Calculated properties

| compound | space group | case | method | relative change in the (0001) interplanar spacing [%] |
|---|---|---|---|---|
| K5AgS3 | P-62m | +3% biaxial strain in the (0001) plane | GGA-PBEsol | 0.020 |
| trigonal Fe-Pt-Ni compound FePtNi₄ | P3m1, no. 156 | -0.5% biaxial strain in the (0001) plane | GGA-PBEsol | 0.378 |
| trigonal MoS₃SeW | P3m1, no. 156 | -1.6% biaxial strain in the (0001) plane | PBE+D3(BJ) | 0.564 |
| TaWS4 | P-6m2 | +1% biaxial strain in the (0001) plane | PBE+D3(BJ) | -0.217 |
| hexagonal ScSe₂Te₂V | P6̄m2, no. 187 | -1% biaxial strain in the (0001) plane | PBE+D3(BJ) | 0.362 |
| trigonal MoSSe₃Ta | P3m1, no. 156 | -2% biaxial strain in the (0001) plane | PBE+D3(BJ) | 0.694 |
| rhombohedral In₃ScO₆ (indium scandium oxide) | R3, no. 146 | -2% biaxial strain in the (0001) plane | GGA-PBE | 2.037 |
| trigonal S₂Se₂VW | P3m1, no. 156 | -1.2% biaxial strain in the (0001) plane | rev-vdW-DF2 | 0.541 |
| rhombohedral AlAs₄Ga₄P | R3m, no. 160 | -1% biaxial strain in the (0001) plane | GGA-PBEsol | 0.486 |
| NbTaS2Se2 | P3m1 | -3% biaxial strain in the (0001) plane | PBE+D3(BJ) | 0.992 |
| rhombohedral tin monocarbide | R3m, no. 160 | -0.75% biaxial strain in the (0001) plane | GGA-PBE | 0.260 |
| trigonal yttrium oxide fluoride | - | +1.2% biaxial strain in the (0001) plane | GGA-PBEsol | -1.125 |
| trigonal In₃GaN₄ (indium gallium nitride) | P3m1, no. 156 | +1.5% biaxial strain in the (0001) plane | GGA-PBEsol | -1.050 |
| WMoCo6 | P-6m2 | -0.5% biaxial strain in the (0001) plane | GGA-PBEsol | 0.302 |
| trigonal MgZnO₂ (magnesium zinc oxide) | P3m1, no. 156 | +2% biaxial strain in the (0001) plane | DFT-LDA | -2.764 |
| hexagonal PtMoTe₄ (platinum molybdenum telluride) | P6̄m2, no. 187 | -1% biaxial strain in the (0001) plane | rev-vdW-DF2 | 1.222 |
| HfZrN2 | R-3m | -1.5% biaxial strain in the (0001) plane | GGA-PBEsol | 1.317 |
| trigonal S₂SeZn₃ | P3m1, no. 156 | -1.5% biaxial strain in the (0001) plane | GGA-PBEsol | 0.976 |
| rhombohedral CHfSeZr | R3m, no. 160 | +1.2% biaxial strain in the (0001) plane | GGA-PBEsol | -0.835 |
| Al2O3 | R3m | -3% biaxial strain in the (0001) plane | GGA-PBE | 1.460 |
| rhombohedral GaAlP₂ (gallium aluminum phosphide) | R3m, no. 160 | +3.6% biaxial strain in the (0001) plane | GGA-PBEsol | -1.718 |
| GeGa2Te4 | R-3m | +1.6% biaxial strain in the (0001) plane | rev-vdW-DF2 | -2.417 |
| trigonal As₅Ga₅InSb | P3m1, no. 156 | +2% biaxial strain in the (0001) plane | r²SCAN | -0.783 |
| V2TaMoP4 | P-6m2 | -1% biaxial strain in the (0001) plane | GGA-PBE | 0.751 |